Computed values

orthorhombic Zr2CuAl5 (Pbam), Ta substituting for Zr, substitution level 1/8 by r²SCAN+SOC -> mean density of states in a window of roughly ±0.4 eV centred on E_F 0.254 states/eV per atom